Within r²SCAN+rVV10, Bi adatom on free-standing 1H-WS2 monolayer with a WS_6 vacancy, one W removed with all six nearest S (remark: not checked against measurements; the empty opening is metastable; the atom falls into the opening, which then holds it; leaving the opening costs more) is found to have a barrier to pass through the sheet from where it lands of 0.00 eV.
Within r²SCAN+rVV10, one Ag atom on free-standing pristine graphene (remark: not checked against measurements) is found to have a barrier to pass through the sheet from where it lands of 11.24 eV.